Simulation summary

With r²SCAN on r²SCAN+rVV10 geometries, we obtain for a Cl atom (bonded to 3 Mo of the surface) of reacted MoO2Cl2 (split into ClMo (on Mo), 2 × O (on Mo) and Cl (on Mo)) on clean Mo(110) surface (surface coverage 0.89 nm⁻²) (remark: other products may be lower) an atoms-in-molecules (AIM) charge on Cl in the ground state of -0.61 e, a Bader charge of Cl with the core hole (hole charge included) of -0.10 e and an adsorbate's uptake of Bader electrons in response to core ionisation (overstates the charge transfer) of 0.55. Calculations on a Cl atom (in AlCl2; bonded to Al, and to Ir of the surface) of reacted AlMeCl2 (split into AlCl2 (on Ir and O) and CH3 (on O)) on Ir(111) with a quarter monolayer of O adsorbed at fcc hollows in a (2×2) pattern (surface coverage 0.98 nm⁻²) with r²SCAN on r²SCAN+rVV10 geometries (remark: other products may be lower) yield an atoms-in-molecules (AIM) charge on Cl in the ground state of -0.61 e, a Bader charge of Cl with the core hole (hole charge included) of -0.04 e and an adsorbate's uptake of Bader electrons in response to core ionisation (overstates the charge transfer) of 0.49. With r²SCAN on r²SCAN+rVV10 geometries, we obtain for a Cl atom (in AlCl; bonded to Al) of the adsorbed product of the step O-H* + O-AlMeCl* → (O)2AlCl* + CH4 (earlier: AlMe2Cl monomer binds at O-H and loses Me as CH4) on amorphous SiO2 with 4.1 OH per nm² (coverage 0.69 per nm²) (remark: one small patch, and a learned potential made the glass; the surface is metastable, as it has a lower form; the product may have lower forms) an atoms-in-molecules (AIM) charge on Cl in the ground state of -0.80 e, a Bader charge of Cl with the core hole (hole charge included) of 0.05 e and an adsorbate's uptake of Bader electrons in response to core ionisation (overstates the charge transfer) of 0.14. Calculations on a Cl atom (bonded to Hf, and to Hf of the surface; one of 2 alike) of intact adsorbed HfCl4 on bare (1̄11) surface of monoclinic HfO₂ (surface coverage 0.76 nm⁻²) with r²SCAN on r²SCAN+rVV10 geometries (remark: partly dissociated, with a bond stretched by over 18%) yield an atoms-in-molecules (AIM) charge on Cl in the ground state of -0.68 e, a Bader charge of Cl with the core hole (hole charge included) of 0.04 e, an adsorbate's uptake of Bader electrons in response to core ionisation (overstates the charge transfer) of 0.22 and a peak-to-peak variation of the initial-state chlorine 2p3/2 shift among like atoms of 0.33 eV. With r²SCAN on r²SCAN+rVV10 geometries, we obtain for a Cl atom (in ClMoO2; bonded to Mo) of the adsorbed product of the step N-H* + MoO2Cl2 → N-MoO2Cl* + HCl on (NH₂ + H)/Si(100)-(2×1) (one pair per dimer, all NH₂ on one side of the row) (surface coverage 0.85 nm⁻²) (remark: the product may have lower forms) an atoms-in-molecules (AIM) charge on Cl in the ground state of -0.54 e. Calculations on a Cl atom (bonded to Al of the surface; Cl-surface Al 2.12 Å) of the adsorbed product of the step HfCl3* → HfCl2* + Cl* (earlier: HfCl4 dissociates at its bond to Cl) on bare α-Al2O3(0001) (coverage 0.73 per nm²) with r²SCAN on r²SCAN+rVV10 geometries (remark: the product may have lower forms) yield an atoms-in-molecules (AIM) charge on Cl in the ground state of -0.83 e, a Bader charge of Cl with the core hole (hole charge included) of 0.04 e and an adsorbate's uptake of Bader electrons in response to core ionisation (overstates the charge transfer) of 0.14. Calculations on a Cl atom (bonded to Ti; Cl-Ti 2.24 Å) of intact adsorbed TiCl4 on bare CoSi2(111), ending in a Si-Co-Si trilayer (coverage 0.91 per nm²) with r²SCAN on r²SCAN+rVV10 geometries (remark: at best metastable, as a reacted form is lower) yield an atoms-in-molecules (AIM) charge on Cl in the ground state of -0.56 e, a Bader charge of Cl with the core hole (hole charge included) of 0.02 e and an adsorbate's uptake of Bader electrons in response to core ionisation (overstates the charge transfer) of 0.62. Calculations on a Cl atom (bonded to Sn, and to Ru of the surface; Cl-Sn 2.73 Å, Cl-surface Ru 2.48 Å) of intact adsorbed SnCl4 on bare RuAl(110) (coverage 1.00 per nm²) with r²SCAN on r²SCAN+rVV10 geometries (remark: partly dissociated, with a bond stretched by over 18%; at best metastable, as a reacted form is lower) yield an atoms-in-molecules (AIM) charge on Cl in the ground state of -0.59 e, a Bader charge of Cl with the core hole (hole charge included) of -0.04 e and an adsorbate's uptake of Bader electrons in response to core ionisation (overstates the charge transfer) of 0.61. With r²SCAN on r²SCAN+rVV10 geometries, we obtain for a Cl atom (bonded to Ti) of intact adsorbed TiCl4 on pristine surface of amorphous InGaZnO₄ (surface coverage 0.86 nm⁻²) (remark: one small patch, and a learned potential made the glass) an atoms-in-molecules (AIM) charge on Cl in the ground state of -0.48 e, a Bader charge of Cl with the core hole (hole charge included) of 0.11 e and an adsorbate's uptake of Bader electrons in response to core ionisation (overstates the charge transfer) of 0.33. With r²SCAN on r²SCAN+rVV10 geometries, we obtain for a Cl atom (bonded to Ta) of intact adsorbed TaCl5 on pristine NiAl(110) (surface coverage 1.08 nm⁻²) an atoms-in-molecules (AIM) charge on Cl in the ground state of -0.54 e. Calculations on a Cl atom (in Cl2Ti; bonded to Ti, and to W of the surface; one of 2 alike) of reacted TiCl4 (split into Cl2Ti (on W) and 2 × Cl (on W)) on clean W(110) surface (surface coverage 0.88 nm⁻²) with r²SCAN on r²SCAN+rVV10 geometries (remark: other products may be lower) yield an atoms-in-molecules (AIM) charge on Cl in the ground state of -0.67 e, a Bader charge of Cl with the core hole (hole charge included) of -0.08 e and an adsorbate's uptake of Bader electrons in response to core ionisation (overstates the charge transfer) of 0.62. With r²SCAN on r²SCAN+rVV10 geometries, we obtain for a Cl atom (bonded to Mo; one of 2 alike) of intact adsorbed MoO2Cl2 on Si₀.₅Ge₀.₅(100) passivated with OH on the Si end and H on the Ge end of every dimer, switching sides from one dimer to the next in the row (surface coverage 0.82 nm⁻²) (remark: one random arrangement of the alloy; at best metastable, as a reacted form is lower) an atoms-in-molecules (AIM) charge on Cl in the ground state of -0.49 e. With r²SCAN on r²SCAN+rVV10 geometries, we obtain for a Cl atom (in ClMoO; bonded to Mo) of reacted MoOCl4 (split into ClMoO (on Ru) and 3 × Cl (on Ru)) on clean Ru(0001) surface (surface coverage 0.99 nm⁻²) (remark: other products may be lower) an atoms-in-molecules (AIM) charge on Cl in the ground state of -0.56 e, a Bader charge of Cl with the core hole (hole charge included) of 0.02 e and an adsorbate's uptake of Bader electrons in response to core ionisation (overstates the charge transfer) of 0.81. With r2SCAN, we obtain for interstitial Cl in titanium disilicide (space group No. 70) (minimum-energy configuration, Cl_Si plus kicked-out Si, Cl coordination 5 Ti + 10 Si, off-lattice host Si) a Bader charge on Cl of -0.80 e and a Cl Bader volume of 17.2 Å³. Calculations on a Cl atom (bonded to Zr of the surface) of reacted HCl (split into Cl (on Zr) and H (on O)) on bare (1̄11) surface of monoclinic ZrO₂ (surface coverage 0.75 nm⁻²) with r²SCAN on r²SCAN+rVV10 geometries (remark: other products may be lower) yield an atoms-in-molecules (AIM) charge on Cl in the ground state of -0.73 e, a Bader charge of Cl with the core hole (hole charge included) of 0.01 e and an adsorbate's uptake of Bader electrons in response to core ionisation (overstates the charge transfer) of 0.25. Calculations on a Cl atom (bonded to Al, and to Si of the surface; one of 2 alike) of intact adsorbed AlCl3 on clean β-Si₃N₄(0001) surface (surface coverage 0.67 nm⁻²) with r²SCAN on r²SCAN+rVV10 geometries (remark: the surface is metastable, as it has a lower form; at best metastable, as a reacted form is lower) yield an atoms-in-molecules (AIM) charge on Cl in the ground state of -0.77 e, a Bader charge of Cl with the core hole (hole charge included) of -0.03 e, an adsorbate's uptake of Bader electrons in response to core ionisation (overstates the charge transfer) of 0.22 and a peak-to-peak variation of the initial-state chlorine 2p3/2 shift among like atoms of 0.10 eV.